A defect pair of Si on the Zr site and N on the O site in monoclinic O2Zr (charge 0, spin 1/2, on the O site with 4 Zr at a mean 2.21 Å, about C1 symmetry, nucleus: Zr with 6 O at 2.03 to 2.26 Å and 1 N at 2.46 Å, 2.46 Å from the atom with the most spin) was studied in DD-PBE0 on HSE06 geometries (remark: this charge is never the stable one), where its quadrupole coupling eQVzz/h of ⁹¹Zr equals 38.8 MHz and its net spin on the atom (in its Voronoi cell) equals 0.003 electrons.

Within r2SCAN on HSE06 geometries, a defect pair of a missing O atom and Al on the Si site in O4SiZr (space group I41/amd) (charge +2, spin 1/2, about C1 symmetry, nucleus: Zr with 8 O at 2.10 to 2.28 Å, 2.24 Å from the atom with the most spin) is found to have a quadrupole coupling eQVzz/h of ⁹¹Zr of 10.3 MHz and a net spin on the atom (in its Voronoi cell) of -0.013 electrons.

Within DD-PBE0 on HSE06 geometries, a defect pair of La on the Zr site and C on the O site in HfO4Zr (space group Pc) (polar orthorhombic phase, Hf and Zr in alternate (001) planes, charge 0, spin 1/2, on the O site with 1 Hf and 2 Zr at a mean 2.11 Å, about C1 symmetry, nucleus: Zr with 7 O at 2.00 to 2.45 Å and 1 C at 2.18 Å, 2.18 Å from the atom with the most spin) is found to have a quadrupole coupling eQVzz/h of ⁹¹Zr of 75.5 MHz and a net spin on the atom (in its Voronoi cell) of 0.013 electrons.